DFT results

| Crystal | Symmetry | Functional | Result |
|---|---|---|---|
| Cs2MnAuS4 | Amm2 | r2SCAN+rVV10 | NN Mn–S separation 2.29 Å; NN Au–S separation 2.36 Å; NN Cs–S separation 3.44 Å |
| Hf3FeAl12 | P4/mmm, no. 123 | r2SCAN | shortest Al–Al bond length 2.65 Å; NN Fe–Al separation 2.65 Å; NN Hf–Al separation 2.85 Å |
| Ca2TaWO6 | P21/m | r2SCAN+U | NN Ta–O separation 1.97 Å; NN W–O separation 2.07 Å; NN Ca–O separation 2.26 Å |
| elpasolite Cs2NaLuF6 | - | r2SCAN | NN Lu–F separation 2.14 Å; NN Na–F separation 2.34 Å; NN Cs–F separation 3.17 Å |
| Li7CmO6 | P1 | r2SCAN | NN Li–O separation 1.84 Å; Cm–O nearest-neighbor distance 2.09 Å |
| Ti4SiBi2 | I4/mcm, no. 140 | r2SCAN | shortest Si–Si bond length 2.46 Å; NN Ti–Si separation 2.58 Å; NN Ti–Bi separation 2.90 Å |
| MgSb3 | Pmm2, no. 25 | r2SCAN+rVV10 | shortest Sb–Sb bond length 2.83 Å; NN Mg–Sb separation 2.98 Å |
| Nb2VMn3 | P63/mmc, no. 194 | r2SCAN | shortest Mn–Mn bond length 2.44 Å; NN V–Mn separation 2.49 Å; NN Nb–Mn separation 2.90 Å |
| CsSeO2F | P21/m, no. 11 | r2SCAN+rVV10 | NN Se–O separation 1.64 Å; NN Se–F separation 1.89 Å; NN Cs–O separation 3.05 Å |
| CrSO4 | Cmcm, no. 63 | r2SCAN+U | NN S–O separation 1.47 Å; NN Cr–O separation 2.01 Å |
| C15H16N2O3 | P-1, no. 2 | r2SCAN+rVV10 | NN C–H separation 1.08 Å; NN C–O separation 1.22 Å; NN C–N separation 1.34 Å; shortest C–C bond length 1.36 Å |
| Rb2MgThSe4 | P2/m, no. 10 | r2SCAN+rVV10 | NN Mg–Se separation 2.84 Å; NN Th–Se separation 2.88 Å; NN Rb–Se separation 3.37 Å |
| K2LiUSe4 | P2/m, no. 10 | r2SCAN+rVV10 | NN U–Se separation 2.66 Å; NN Li–Se separation 2.79 Å; NN K–Se separation 3.21 Å |
| CaLa2Au3 | Cmmm, no. 65 | r2SCAN | NN La–Au separation 3.17 Å; NN Ca–Au separation 3.22 Å |
| CaAgO2 | Cmmm, no. 65 | r2SCAN | NN Ag–O separation 2.12 Å; NN Ca–O separation 2.37 Å |
| Ti2VCuN | P4/mmm, no. 123 | r2SCAN | NN V–N separation 1.95 Å; NN Ti–N separation 2.04 Å; NN Ti–Cu separation 2.82 Å |
| Zn2SnF6 | P-31m, no. 162 | r2SCAN | NN Zn–F separation 2.03 Å; NN Sn–F separation 2.42 Å |
| NbV3Sn2C2 | P3m1 | r2SCAN | NN V–C separation 2.05 Å; NN Nb–C separation 2.19 Å; NN V–Sn separation 2.87 Å |
| SmCr4Al8 | I4/mmm | r2SCAN | shortest Cr–Cr bond length 2.60 Å; NN Cr–Al separation 2.62 Å; shortest Al–Al bond length 2.72 Å; NN Sm–Al separation 3.17 Å |
| CuSbTe | Pnma, no. 62 | r2SCAN+rVV10 | NN Cu–Sb separation 2.54 Å; NN Cu–Te separation 2.55 Å |
| Er12Re5C15 | P-62m, no. 189 | r2SCAN | shortest C–C bond length 1.35 Å; NN Re–C separation 1.89 Å; NN Er–C separation 2.33 Å |
| ScV5Ru6 | Cmmm | r2SCAN | NN V–Ru separation 2.55 Å; NN Sc–Ru separation 2.67 Å |
| InZrTe | P4/nmm, no. 129 | r2SCAN | shortest In–In bond length 2.85 Å; NN Zr–Te separation 3.01 Å |
| ordered Zr0.5Ti0.5Si2 | Amm2, no. 38 | r2SCAN | shortest Si–Si bond length 2.38 Å; NN Ti–Si separation 2.61 Å; NN Zr–Si separation 2.70 Å |